DFT results

formula; symmetry; theory; result
La2GeS5; Pbam, orthorhombic; r2SCAN meta-GGA; "plasma energy ħω_p 0.58 eV; Fermi-surface rms average of vF 2.59 ×10⁵ m/s; ρ·λ 410 ×10⁻¹⁶ Ω m²; minimum plasma energy ħω_p 0.42 eV; largest intraband plasma frequency 0.72 eV; best-axis ρλ 257 ×10⁻¹⁶ Ω m²"
LiCu2BP2O8(OH)2; C2/c, monoclinic; r2SCAN shifted to the HSE06 gap; "photon energy at which the direct absorption coefficient reaches 1 μm⁻¹ 4.28 eV; computed onset–gap separation (E_onset − E_gap) 0.09 eV; photon energy at which the direct absorption coefficient reaches 10 μm⁻¹ 4.43 eV; direct optical absorption coefficient α at λ = 589 nm 0.00 per μm; η_max of an ideal 0.5 μm thick solar cell (direct transitions only) 0.0 %"